Calculated properties

With HSE06 on HSE06+D3(BJ) geometries, we obtain for a W atom (bonded to 1 H at 1.69 Å and 5 Se at 2.51 to 2.54 Å; bonded to the added H; 3.1 Å into the monolayer WSe2 from the other interface) at a Se vacancy with added 2 H (charge 0; 2.0 Å into the monolayer WSe2 from the interface) in a stack of amorphous HfO2 film on a monolayer of WSe2 (remark: one small model of the interface) a ground-state IAO charge of W of 0.26 e.